Calculations on a neutral missing bismuth atom (11-fold site) in monoclinic Ba4Bi2O [P21/m] (28-atom supercell, referenced to the pure elements) with PBEsol+D3 (remark: doubtful: it includes the strain energy of another functional's geometry) yield a formation energy of 4.31 eV.

Calculations on the neutral hydrogen self-interstitial in orthorhombic ScCoH3 [Cmcm] (40-atom supercell, referenced to the pure elements) with r²SCAN (remark: doubtful: it includes the strain energy of another functional's geometry) yield a formation energy of 0.38 eV.

With PET-OMat-S (machine-learned potential), we obtain for a neutral In vacancy in Ag8In2Sn [P-1] (33-atom cell, from the pure elements) a formation energy of 0.65 eV.

With r²SCAN, we obtain for a neutral carbon interstitial defect in tetragonal HfAuAg [I4mm] (27-atom supercell, referenced to the pure elements) a formation energy of 1.95 eV.

Calculations on a neutral C-on-Ge antisite (next to 2 Ge and 2 Si) in Ge3Si2C3 [Fmm2] (40-atom cell, from the pure elements) with r²SCAN yield a formation energy of -1.21 eV.

Calculations on a neutral Na interstitial in KNa2 [P63/mmc] (36-atom cell, K-rich) with AM05 (remark: doubtful: it includes the strain energy of another functional's geometry) yield a formation energy of 0.55 eV.

Calculations on a neutral missing titanium atom in cubic TiRhCuAl [F-43m] (32-atom supercell, referenced to the pure elements) with MACE-MPA-0 (machine-learned potential) yield a formation energy of 1.52 eV.

With PBEsol, we obtain for a neutral nitrogen interstitial defect in hexagonal Pt2SnBi [P-6m2] (32-atom supercell, referenced to the pure elements) a formation energy of 2.86 eV.

Calculations on a neutral Te-on-S antisite (site 6 of 6) in Hf3Zr2S6Te4 [P1] (30-atom cell, from the pure elements) with r2SCAN+D3(BJ) yield a formation energy of 1.25 eV.

Calculations on a neutral Pt vacancy (site 2 of 3) in Pt5PdGe2Si [Cm] (27-atom cell, from the pure elements) with r2SCAN+D3(BJ) (remark: doubtful: it includes the strain energy of another functional's geometry) yield a formation energy of 1.11 eV.

Calculations on a neutral Pt vacancy (site 1 of 4) in V2Pt9Au [P4/mmm] (24-atom cell, from the pure elements) with PBEsol yield a formation energy of 1.12 eV.

With r²SCAN, we obtain for a neutral gallium-on-antimony antisite defect (site 3 of 4) in monoclinic Ga3Al3As2Sb4 [Pm] (24-atom supercell, referenced to the pure elements) a formation energy of 1.86 eV.